Calculated properties

According to r²SCAN, the (1 1 1) surface of L12 TaRh3 (slab thickness = 8.9 Å) has an average DOS within approximately ±0.2 eV of the Fermi level of 0.973 states/eV per atom.
According to PBEsol, a neutral vacancy on the La sublattice in LaScNi4 (space group F-43m) (24-atom host supercell) has an average DOS within approximately ±0.4 eV of the Fermi level of 0.821 states/eV per atom.
According to AM05, an Y dopant on a Pb site in rock-salt lead(II) selenide (space group Fm-3m) (1/16 substitution) has a computed widest band gap in the vicinity of the Fermi level of 0.599 eV and a computed HOMO-LUMO energy gap ΔEHL of 0.000 eV. Experiment gives undoped PbSe (halite, Fm-3m) a band gap of 0.27 eV.
At the HSE06 level, a (11-20) slab of CsPtF6 (slab thickness of about 8 Å, surface indexed in the ordered cell) shows a computed energy gap of 0.0 eV.
According to WC, a Si dopant on a Ga site (site 3 of 3) in Ga5Al2As7 (space group Imm2) (1/10 substitution) (remark: doubtful: it includes the strain energy of another functional's geometry) has a ΔE_sub of 1.3 eV.
At the rev-vdW-DF2 level, a neutral vacancy on the Mg sublattice in ordered Mg0.25Hg0.75Te (space group Pmn21) (pure-element reservoirs, 32-atom supercell) (remark: doubtful: it includes the strain energy of another functional's geometry) shows a defect formation enthalpy ΔHf of 2.5 eV.
According to r²SCAN, the (1 1 0) surface of TaB2 (tantalum diboride) (space group I41/amd) (slab thickness = 11.2 Å) has a vacuum work function of 4.2 eV. As measured, TaB2 (P6/mmm) has a work function of 4.09 eV (298 K).
According to r²SCAN, the (0 1 0) surface of Be2ZnTe3 (space group Cc) (slab thickness = 6.1 Å) has a computed Eg^dir of 2.032 eV.
At the HISS level, a Ga dopant on a Hf site in HfB2 (hafnium diboride) (space group P-3m1) (1/18 substitution) (remark: doubtful: the k-mesh, or the interpolation on it, may be too coarse) shows an average DOS within approximately ±0.4 eV of the Fermi level of 0.065 states/eV per atom.
At the HSE06 level, a Co dopant on a Pd site in BaPdZn2 (space group Cmcm) (1/8 substitution) shows an average DOS within approximately ±0.4 eV of the Fermi level of 0.440 states/eV per atom.
According to HSE06, the (110) surface of MgSc2In (space group Pmmm) (7.7 Å film) has a computed energy gap of 0.0 eV.
At the r²SCAN level, an As dopant on a Si site in Sc2SiTe (space group R-3m) (1/7 substitution) shows an average DOS within approximately ±0.4 eV of the Fermi level of 0.199 states/eV per atom.
At the r²SCAN+D3(BJ)-ATM level, the (010) surface of AgInTiS3 (space group Cmcm) (22.7 Å film) shows a vacuum work function of 4.4 eV.
According to HSE06, an In dopant on a Si site (site 3 of 4) in HfSi2C3 (space group P3m1) (1/16 substitution) has a computed widest band gap in the vicinity of the Fermi level of 1.146 eV and a computed HOMO-LUMO energy gap ΔEHL of 0.000 eV.
At the PBEsol level, the (1 0 0) surface of Ag2CdGeS4 (space group I-42m) (slab thickness = 11.2 Å) shows a surface energy γ of 0.6 J/m^2.
According to r²SCAN+D3(BJ), a Se dopant on a Cl site in ZrCl2I2 (space group P2/c) (1/12 substitution) has a unit cell dimension a of 6.474 angstrom, a b lattice parameter of 8.805 angstrom, a unit-cell parameter c of 6.277 angstrom, a ⟨dNN⟩ (dopant site, 2-fold coordination) of 2.673 angstrom and a volumetric strain based on volume per atom of 0.237 %.